First-principles data

Q: What does DFT-HSE06 give for MnRh5Au2 (space group I4/mmm) (remark: not the ground state)?
A: The magnetization M is 0.5 μ_B/atom.

Q: What does DFT-PBEsol give for NpTe (space group Pm-3m)?
A: The magnetization M is 2.4 μ_B/atom.

Q: What does DFT-HSE06 give for Cr<sub>3</sub>Co (space group #223) (-0.8% uniaxial strain parallel to [001])?
A: The magnetization M is 0.7 μ_B/atom.

Task: estimate the DFT-HSE06 result for LaMnC<sub>2</sub> (space group #76).
Answer: magnetization M 0.7 μ_B/atom

Q: What does LDA+SOC give for Ca<sub>2</sub>CoAlO<sub>6</sub> (space group #12)?
A: The magnetization M is 0.2 μ_B/atom.

When unstrained Mn4N (fcc, Pm-3m) is measured, the saturation moment per atom is 0.228 μB.
Q: What does DFT-r2SCAN give for Mn<sub>4</sub>N (space group #221) (biaxially strained by +3% in the (110) plane)?
A: The magnetization M is 2.9 μ_B/atom.

Q: What does DFT-PBEsol give for HfTi<sub>2</sub>Cr<sub>2</sub>N<sub>5</sub> (space group #160) (biaxially strained by -1.2% in the (10-10) plane)?
A: The magnetization M is 0.4 μ_B/atom.

Task: estimate the BEEF-vdW result for Ru<sub>4</sub>CoNi<sub>3</sub> (space group #44).
Answer: magnetization M 0.1 μ_B/atom